Simulation summary

Crystal; Symmetry; Case; Method; Remark; Result
4H-SiC; -; pair made of substitutional S on the C site and interstitial C, at the h site of C, total magnetic moment 1 μ_B for q = +1 and 0 μ_B for q = 0, metastable configuration for q = 0; r2SCAN meta-GGA; "from an extrapolated curve; such barriers missed their lab check, and real ones can be far lower"; classical capture barrier from the configuration-coordinate curves (hole capture at charge 0) 0.51 eV
bixbyite In2O3; Ia-3; Os on In's site, on the In site with 6 O neighbours at a mean 2.18 Å, net spin 3 μB at charge +2 and 2 μB at charge +1; DD-r2SCAN; "from an extrapolated curve; such barriers missed their lab check, and real ones can be far lower"; classical capture barrier from the configuration-coordinate curves (electron capture at charge +2) 0.01 eV